compound & symmetry & system & functional & remark & result \\
\hline
tetragonal Ra$_2$TeH$_2$ & I4/mmm, #139 & (101)-oriented surface, thickness t = 12.7 Å & TASK & doubtful & calculated band gap E$_g$ 2.3 eV \\
trigonal Bi$_5$SbS$_4$Te$_5$ & P3m1, #156 & As at the S position (As$_{\mathrm{S}}$) (site 1 of 4), 1-in-12 replacement & DFT-LDA & - & calculated largest energy gap near the Fermi level 0.323 eV; calculated energy gap between occupied and unoccupied states 0.000 eV \\
cubic ZrTi$_3$N & Pm-3m, #221 & - & r2SCAN meta-GGA & - & lattice parameter along the a axis 4.239 Å \\
tetragonal Rh$_3$PtAl$_4$ & P4/mmm, #123 & - & DFT (PBEsol) & - & lowest zone-centre optic mode frequency (negative when imaginary) 61.86 cm^-1 \\
rhombohedral Ta$_3$V$_3$FeIr & R3, #146 & - & DFT (PBEsol) & - & formation energy from the elements -0.3 eV atom⁻¹ \\
trigonal CdSb$_2$ & P-3m1, #164 & (0001)-oriented surface, thickness t = 11.0 Å & HSE06 hybrid DFT & doubtful: it includes the strain energy of another functional's geometry & surface energy per unit area 0.9 J/m^2 \\
In3Ga5Se4S4 & Pm & sheet, 1 layer & rVV10 & - & hole effective mass (harmonic mean over directions) 2.681 m_0 \\
NbRh & P21/m & (110) surface, 9.5 Å film & r2SCAN meta-GGA & - & E$_{vac}$ − E$_F$ 4.3 eV \\
monoclinic Ge$_3$As$_2$Sb & C2/m, #12 & - & PET-OMat-S+D3(BJ) (machine-learned potential) & - & compression modulus 38 GPa \\
orthorhombic CsAu$_2$P & Cmcm, #63 & (010)-oriented surface, thickness t = 14.4 Å & GAM & - & calculated band gap E$_g$ 1.2 eV \\
rhombohedral Al$_4$Hf$_2$ZrC$_6$ & R3m, #160 & neutral antisite Zr on the Hf sublattice (Zr$_{\mathrm{Hf}}$) (site 1 of 2), 52-atom cell, chemical potentials of the pure elements & AM05 & doubtful: it includes the strain energy of another functional's geometry & ΔE$_f$ 0.2 eV \\
Pd$_3$V$_2$S$_8$ & - & P at the S position (P$_{\mathrm{S}}$) (3-fold site) in a sheet, 3.12% P doping & r2SCAN meta-GGA & doubtful & ionisation energy 6.1 eV \\
monoclinic GdTaO$_4$ & P2/c, #13 & (010)-oriented surface, thickness t = 5.5 Å & r2SCAN meta-GGA & - & maximum local spin moment 6.750 Bohr magnetons \\
Ga3AlAs4 & P3m1 & (11-20) surface, 4.0 Å film & DFT (PBEsol) & - & surface energy per unit area 0.6 J/m^2 \\
tetragonal TaMnIr$_2$ & P4/mmm, #123 & Hf at the Ta position (Hf$_{\mathrm{Ta}}$), 1-in-8 replacement & r2SCAN meta-GGA & doubtful: it includes the strain energy of another functional's geometry & energy of substitution -0.8 eV \\
cubic Sc$_3$AlN$_4$ & P-43m, #215 & - & HSE06 hybrid DFT & - & calculated band gap E$_g$ 3.7 eV \\